{"compound": "rhombohedral Fe5Ge2", "space_group": "No. 166", "method": "DFT-r2SCAN", "average vacancy-set energy [eV]": 0.04}
{"compound": "cubic AlCoSi", "space_group": "No. 216", "method": "DFT-r2SCAN", "average vacancy-set energy [eV]": -0.01}
{"compound": "orthorhombic CoGdSi", "space_group": "No. 62", "method": "DFT-r2SCAN", "average vacancy-set energy [eV]": 1.76}
{"compound": "DyHg2Sn", "space_group": "P4/mmm", "method": "DFT-r2SCAN", "average vacancy-set energy [eV]": 0.71}